Computed values

Task: estimate the GGA-PBEsol result for the (10-11) surface plane of rhombohedral In6Sn7 in R-3m (10.9 Å film).
Answer: average DOS within approximately ±0.2 eV of the Fermi level 0.531 states/eV per atom

Q: What does GGA-PBEsol give for the (110) surface plane of tetragonal Ta4WCr in P4/mmm (4.5 Å film) (remark: doubtful)?
A: The average DOS within approximately ±0.2 eV of the Fermi level is 1.318 states/eV per atom.

Task: estimate the LDA result for tetragonal Ti3Ru2Pt in P4/mmm.
Answer: average DOS within approximately ±0.2 eV of the Fermi level 0.960 states/eV per atom

Task: estimate the LDA result for trigonal NaLiCuF6 in P312.
Answer: average DOS within approximately ±0.2 eV of the Fermi level 0.591 states/eV per atom, spin polarization ratio near the Fermi energy 98.49 % and largest atomic spin magnetic moment 0.445 μ_B